[TiO(NH3)(H2O)4]²⁺ complex in water, octahedral, singlet; B3LYP-D4/C-PCM with 12 explicit outer waters; mean bond length from Ti to ammonia 2.178 Å; mean bond length from Ti to oxo 1.654 Å; mean bond length from Ti to water 2.101 Å; number of hydrogen bonds donated to the outer waters 9; number of hydrogen bonds accepted from the outer waters 2